PBEsol ΔSCF on r2SCAN+rVV10 geometries run on hydroxylated rutile SnO2(110) with 4.7 terminal and 4.7 bridging OH per nm², In atom (in C2H6In; bonded to 2 C, and to 2 O of the surface) of the adsorbed product of the step O-H* + InMe3 → O-InMe2* + CH4, adsorbed at a surface density of 0.78 × 10¹⁴ per cm² (remark: its lab check passed, but had no case like this; its calibration, in a metal, may not carry over; the product may have lower forms) finished: In 3d5/2 binding energy (referenced to the vacuum level of the adsorbate-free surface, calibrated to one measured line) = 449.75 eV
r2SCAN ΔSCF on r2SCAN+rVV10 geometries run on (0001)-oriented wurtzite-phase ZnO, surface-hydroxylated to 5.6 bridging OH groups/nm², In atom (bonded to 2 O of the surface) of the adsorbed product of the step O-H* + InCp → O-In* + CpH, adsorbed at a surface density of 0.92 × 10¹⁴ per cm² (remark: its lab check passed, but had no case like this; the slab has an unscreened polarization field; the slab's own field lowers the top's lines by roughly 0.2 eV against the substrate's; its calibration, in a metal, may not carry over; the product may have lower forms) finished: In 3d5/2 binding energy (referenced to the vacuum level of the adsorbate-free surface, calibrated to one measured line) = 447.73 eV